DFT results

Ag2YLa2 (space group P4/mbm)
functional: r2SCAN meta-GGA
shear modulus G: 12.3 GPa
Young's modulus of elasticity: 34.0 GPa
Poisson's ratio σ: 0.39
calculated density: 6.63 g/cm3
incompressibility K: 51.2 GPa
elastic anisotropy (universal index): 1.6

LaRuSb2 (space group P4/nmm)
functional: r2SCAN+rVV10
shear modulus G: 47.7 GPa
Young's modulus of elasticity: 120 GPa
Poisson's ratio σ: 0.26
calculated density: 8.02 g/cm3
incompressibility K: 82.1 GPa
elastic anisotropy (universal index): 0.29

Ru6NbSc5 (space group Immm)
functional: r2SCAN meta-GGA
shear modulus G: 74.4 GPa
Young's modulus of elasticity: 195 GPa
Poisson's ratio σ: 0.31
calculated density: 7.92 g/cm3
incompressibility K: 168 GPa
elastic anisotropy (universal index): 0.40

Pt8Y (space group I4/mmm)
functional: r2SCAN meta-GGA
shear modulus G: 76.0 GPa
Young's modulus of elasticity: 205 GPa
Poisson's ratio σ: 0.35
calculated density: 18.9 g/cm3
incompressibility K: 227 GPa
elastic anisotropy (universal index): 0.46